crystal, case, theory, remark, ionization potential [eV]
MoSSe, "P-on-S substitution in a sheet, under +1% of biaxial strain in its plane, 1 in 12", DFT-PBEsol, doubtful, 5.24
Bi₂InSbTe₆, freestanding sheet, LAK, doubtful, 5.17